First-principles data

* α-Al2O3 (space group R-3c), Ir on Al's site, charge +1, spin 1/2, about C3 symmetry, nucleus: Ir with 6 O at 1.97 to 1.99 Å, part of the defect and with the most spin: DD-PBE0 on HSE06 geometries (remark: transition-metal guests' couplings missed their lab check; much of the isotropic part may be the PAW potential's error; the PAW potential made test molecules' isotropic parts too large; the orbital term is left out, and may be large; the isotropic part lacks core polarization) isotropic ¹⁹³Ir hyperfine coupling a -92.8 MHz